According to r2SCAN+U, Sn2MnSbO8 [Cmmm] has a ρ of 6.52 g/cm^3.
According to r²SCAN, SnNi6Ta [P4/mmm] has a L* (CIELAB colour) of 81, an a* (CIELAB colour) of 1, a CIELAB b* of 5 and a chroma C* of 5.